Formula	Symmetry	Method	Net magnetic moment [μB per atom]
orthorhombic Ba2SiO4	Pnma	r2SCAN+rVV10	0.0